Computed values

formula  symmetry  expt.  theory  electronic permittivity by r2SCAN
zavaritskite (BiOF)  -  -  DFT (r2SCAN)  4.57
pentahydrite (MgSO4·5H2O)  -  -  DFT (r2SCAN)  2.25
Na5VO4(SO4)  P21  -  DFT (r2SCAN)  2.30
Ba5Ta4O15  P-3m1  -  DFT (r2SCAN)  4.39
YAsOSe2  P2/c  -  DFT (r2SCAN)  8.05
Rb3TaS4  Pnma  -  DFT (r2SCAN)  3.29
BaB2O4  R-3  -  DFT (r2SCAN)  2.61
KSc(SO4)2  R3  -  DFT (r2SCAN)  2.51
K2NiBr6  P4/mnc  -  DFT (r2SCAN)  7.32
AuPS4  P-1  -  DFT (r2SCAN)  5.59
InBr  Cmcm  electronic permittivity = 6.5  DFT (r2SCAN)  7.46
Y(OH)F2·H2O  Pbcm  -  DFT (r2SCAN)  2.48
Ta3O7F  Cmmm  -  DFT (r2SCAN)  5.19
BaPb2F6  P-3m1  -  DFT (r2SCAN)  2.83
orthorhombic Bi2S3  -  electronic permittivity = 10.9 (orthorhombic)  DFT (r2SCAN)  10.94
GeSe2  Fdd2  -  DFT (r2SCAN)  5.86
Si3O4F4  C2  -  DFT (r2SCAN)  1.91
scheelite-type PbWO4  -  electronic permittivity = 4.3 (single crystal, in the basal plane, 293 K, infrared reflectivity oscillator fit)  DFT (r2SCAN)  4.57
Lu2TeO6  P212121  -  DFT (r2SCAN)  3.83
Ca2BrCl3  Pn-3m  -  DFT (r2SCAN)  3.07
BiSn2Se2Br3  Cmc21  -  DFT (r2SCAN)  7.53
Na2LiAuO2  Fmmm  -  DFT (r2SCAN)  3.45
NaCaY2F9  P63  -  DFT (r2SCAN)  2.32
Tl2SnF6  P-3m1  -  DFT (r2SCAN)  2.89
Cs2SeCl6  Fm-3m  -  DFT (r2SCAN)  3.41
Na4LiF5  C2/m  -  DFT (r2SCAN)  1.84
MgH(BH4)  Pbcm  -  DFT (r2SCAN)  2.24
SrHf(BO3)2  P-31c  -  DFT (r2SCAN)  3.12
Ca2CO4  Pnma  -  DFT (r2SCAN)  3.29
CaAgBr3  P-3m1  -  DFT (r2SCAN)  3.37
InAlO3  P63/mmc  -  DFT (r2SCAN)  3.63
eringaite (Ca3Sc2Si3O12)  -  -  DFT (r2SCAN)  3.33